We ran GGA-PBE on ZnIn$_{2}$ (#140) (remark: without LO-TO splitting) and found that its top zone-centre optical mode is 145 cm⁻¹.
We ran PET-OMat-S (machine-learned potential) on ordered Hf$_{0.2}$Ti$_{0.8}$N (#87) (remark: without LO-TO splitting) and found that its top zone-centre optical mode is 598 cm⁻¹.
When Fe$_{3}$CoPtNi (#38) is calculated with MACE-MPA-0 (machine-learned potential) (remark: without LO-TO splitting), the top zone-centre optical mode is 224 cm⁻¹.
We ran MACE-MPA-0 (machine-learned potential) on Fe$_{2}$Co$_{5}$ (#12) (remark: without LO-TO splitting) and found that its top zone-centre optical mode is 228 cm⁻¹.
When Co$_{2}$AgCu (#99) is calculated with EAM (force field) (remark: without LO-TO splitting), the top zone-centre optical mode is 271 cm⁻¹.
When MnPdNiAl (#99) is calculated with GGA-PBE (remark: without LO-TO splitting), the top zone-centre optical mode is 302 cm⁻¹.
We ran SevenNet-0 (machine-learned potential) on Ta$_{2}$VN$_{3}$ (#189) (remark: without LO-TO splitting) and found that its top zone-centre optical mode is 622 cm⁻¹.
We ran PET-OMat-S (machine-learned potential) on ordered NiGe$_{0.5}$Si$_{0.5}$ (#11) (remark: without LO-TO splitting) and found that its top zone-centre optical mode is 375 cm⁻¹.
When PdNiSi$_{2}$ (#31) is calculated with GGA-PBE (remark: without LO-TO splitting), the top zone-centre optical mode is 417 cm⁻¹.
We ran PET-OMat-S (machine-learned potential) on Ga3Al3As3Bi2Sb (Cm) (remark: without LO-TO splitting) and found that its top zone-centre optical mode is 300 cm⁻¹.
When ordered InP$_{0.5}$Sb$_{0.5}$ (#160) is calculated with PET-OMat-S (machine-learned potential) (remark: without LO-TO splitting), the top zone-centre optical mode is 277 cm⁻¹.
We ran PET-OMat-S (machine-learned potential) on LuReNiAl (#216) (remark: without LO-TO splitting) and found that its top zone-centre optical mode is 254 cm⁻¹.
When In3PAsSb (Cm) is calculated with GGA-PBEsol (remark: without LO-TO splitting), the top zone-centre optical mode is 306 cm⁻¹.
When TaPO (#14) is calculated with SevenNet-0 (machine-learned potential) (remark: without LO-TO splitting), the top zone-centre optical mode is 589 cm⁻¹.
We ran GGA-PBE on MgBe$_{3}$O$_{4}$ (#8) (remark: without LO-TO splitting) and found that its top zone-centre optical mode is 856 cm⁻¹.
When HfMoCN (#156) is calculated with MACE-MPA-0 (machine-learned potential) (remark: without LO-TO splitting), the top zone-centre optical mode is 534 cm⁻¹.